Formula & Symmetry & Functional & Cell volume per atom [Å^3/atom] \\
\hline
TiTa2Si2 & P4/mbm & GGA-PBEsol & 15.2 \\
PtPdS4 & C2/m & r²SCAN+D3(BJ) & 19.5 \\